We ran r2SCAN on YRu4Si2 [P42/mnm] and found that its mean Bader charge on yttrium atoms is 1.74 e, its mean Bader charge on ruthenium atoms is -0.51 e and its mean Bader charge on silicon atoms is 0.15 e.

We ran r2SCAN on cubic NbFeRhZn [F-43m] and found that its mean Bader charge on niobium atoms is 1.14 e, its mean Bader charge on iron atoms is -0.12 e, its mean Bader charge on rhodium atoms is -1.10 e and its mean Bader charge on zinc atoms is 0.08 e.